- Ta4N5 (space group I4/m), C migration by the interstitial mechanism, on the way C takes a site of N and pushes that atom out: PBEsol on rescaled r²SCAN geometries (remark: not checked against measurements) diffusion barrier along [001] without ZPE correction 2.92 eV, migration energy Em along [001] including r2SCAN ZPE 2.87 eV
- Ti2N (space group P42/mnm), He migration by the interstitial mechanism: r²SCAN+rVV10 on rescaled r²SCAN geometries (remark: not checked against measurements; in at least one functional the barrier is too small to resolve) diffusion barrier along [001] without ZPE correction 0.03 eV, migration energy Em along [001] including r2SCAN ZPE 0.02 eV
- TaN (space group P-6m2), Br migration by the interstitial mechanism, at rest Br takes a site of N and pushes that atom out: PBEsol on rescaled r²SCAN geometries (remark: not checked against measurements; the small cell strains the interstitial, raising its energy; the small cell strains the saddle, raising its energy; a lower path may have been missed; reaching this path from the most stable site may cost more) diffusion barrier along [001] without ZPE correction 5.26 eV, migration energy Em along [001] including r2SCAN ZPE 5.25 eV